Simulation summary

Calculations on BaSr2Sn3O9 (space group P4/mmm) (+1.6% biaxial strain in the (001) plane) with DFT (PBEsol) yield a ΔE vs. the undeformed cell of 6.541 meV per atom and an average of the two in-plane principal stresses (tension taken as positive) of 4.930 GPa.
With PET-OMAD-S (machine-learned potential), we obtain for half-Heusler TiCoAs (+1.5% shear deformation between [001] and [110]) a ΔE vs. the undeformed cell of 0.921 meV per atom and a τ of 1.331 GPa.
Calculations on InAgTe2 (space group P-421m) (+4.5% biaxial strain in the (100) plane) with MACE-MPA-0 (machine-learned potential) yield a ΔE vs. the undeformed cell of 14.06 meV per atom and an average of the two in-plane principal stresses (tension taken as positive) of 1.579 GPa.
Calculations on scandium aluminum oxide (ScAl3O6) (space group P-3m1) (under biaxial strain of -2% in the (0001) plane) with rigid-ion Morse (force field) yield a ΔE vs. the undeformed cell of 10.51 meV per atom and an average of the two in-plane principal stresses (tension taken as positive) of -9.168 GPa.
Calculations on ordered Ta0.5Nb0.5C (space group P-6m2) (under biaxial strain of -1.6% in the (0001) plane) with PET-OMat-S (machine-learned potential) yield a ΔE vs. the undeformed cell of 10.72 meV per atom and an average of the two in-plane principal stresses (tension taken as positive) of -9.408 GPa.
With GFN1-xTB (tight binding), we obtain for indium gallium scandium nitride (InGa2ScN4) (space group P-42m) (-1% axial strain in the [100] direction) a ΔE vs. the undeformed cell of 0.282 meV per atom and a σ (uniaxial, tension positive) of -0.751 GPa.
With DFT (PBE), we obtain for ordered InP0.2As0.8 (space group I-4) (-1% axial strain in the [100] direction) a ΔE vs. the undeformed cell of 0.448 meV per atom and a σ (uniaxial, tension positive) of -0.500 GPa.
With Stillinger-Weber (force field), we obtain for CdZn5S4Se2 (space group P3m1) (+1.6% axial strain in the [1-100] direction) a ΔE vs. the undeformed cell of 1.587 meV per atom and a σ (uniaxial, tension positive) of 1.494 GPa.
Calculations on SnGe2Si3N8 (space group Pm) (+2% axial strain in the [001] direction) with DFT (PBE) yield a ΔE vs. the undeformed cell of 3.392 meV per atom and a σ (uniaxial, tension positive) of 4.517 GPa.
Calculations on barium titanium tantalum oxide (Ba2TiTaO6) (space group P4/mmm) (under biaxial strain of -2% in the (110) plane) with DFT (PBEsol) (remark: doubtful) yield a ΔE vs. the undeformed cell of 13.41 meV per atom.
Calculations on Si (space group C2/m) (under biaxial strain of +0.8% in the (001) plane) with GFN1-xTB (tight binding) yield a ΔE vs. the undeformed cell of 1.115 meV per atom and an average of the two in-plane principal stresses (tension taken as positive) of 0.969 GPa.
Calculations on Ge2Si (space group Imma) (+0.75% shear strain between [001] and [100]) with GFN1-xTB (tight binding) yield a ΔE vs. the undeformed cell of 0.188 meV per atom and a τ of 0.345 GPa.
With MACE-MPA-0 (machine-learned potential), we obtain for In4GaP2As3 (space group R3m) (under biaxial strain of -0.5% in the (11-20) plane) a ΔE vs. the undeformed cell of 0.454 meV per atom and an average of the two in-plane principal stresses (tension taken as positive) of -0.532 GPa.
Calculations on the Sc-Fe-Mn-Sn compound ScFe3Mn3Sn6 (space group P6mm) (+1.5% biaxial strain in (0001), no Poisson relaxation) with SevenNet-0 (machine-learned potential) yield a ΔE vs. the undeformed cell of 4.809 meV per atom and an average of the two in-plane principal stresses (tension taken as positive) of 2.760 GPa.
With DFT-LDA, we obtain for MoWO6 (space group Amm2) (+0.8% biaxial strain in the (001) plane) (remark: doubtful: it includes the strain energy of another functional's geometry) a ΔE vs. the undeformed cell of 3.364 meV per atom.
With DFT-LDA, we obtain for MnP-type NiSi (under biaxial strain of -0.8% in the (001) plane) a ΔE vs. the undeformed cell of 1.614 meV per atom and an average of the two in-plane principal stresses (tension taken as positive) of -2.821 GPa.
Calculations on 4H-ZnS (under biaxial strain of +1.5% in the (0001) plane) with PET-MAD-S 1.6 (machine-learned potential) yield a ΔE vs. the undeformed cell of 4.114 meV per atom and an average of the two in-plane principal stresses (tension taken as positive) of 2.205 GPa.
Calculations on D023 HfAl3 (under uniaxial strain of +2% in the [001] direction, other dimensions fixed) with PET-OMat-S (machine-learned potential) yield a ΔE vs. the undeformed cell of 3.507 meV per atom and a σ (uniaxial, tension positive) of 3.272 GPa.
Calculations on NaInO2 (space group R-3m) (+2% uniaxial strain along [11-20]) with MACE-MPA-0 (machine-learned potential) yield a ΔE vs. the undeformed cell of 2.545 meV per atom and a σ (uniaxial, tension positive) of 3.099 GPa.
Calculations on HfZrSi2O8 (space group I-4m2) (under biaxial strain of -4.5% in the (110) plane) with PET-OMat-S (machine-learned potential) yield a ΔE vs. the undeformed cell of 47.77 meV per atom and an average of the two in-plane principal stresses (tension taken as positive) of -15.73 GPa.
With DFT-LDA, we obtain for titanium tin sulfide (TiSnS4) (space group I-4) (+1.5% axial strain in the [001] direction) a ΔE vs. the undeformed cell of 0.424 meV per atom and a σ (uniaxial, tension positive) of 0.394 GPa.
With PET-MAD-S 1.6 (machine-learned potential), we obtain for ordered Hf0.75Zr0.25C (space group Cmmm) (+3% axial strain in the [100] direction) a ΔE vs. the undeformed cell of 13.16 meV per atom and a σ (uniaxial, tension positive) of 11.00 GPa.
With r2SCAN meta-GGA, we obtain for kesterite-type Cu2ZnGeTe4 (under biaxial strain of +1.6% in the (001) plane) a ΔE vs. the undeformed cell of 2.922 meV per atom and an average of the two in-plane principal stresses (tension taken as positive) of 1.072 GPa.
With GFN1-xTB (tight binding), we obtain for ordered Ga0.5Al0.5P (space group R3m) (under biaxial strain of +3.6% in the (0001) plane) a ΔE vs. the undeformed cell of 24.91 meV per atom and an average of the two in-plane principal stresses (tension taken as positive) of 4.743 GPa.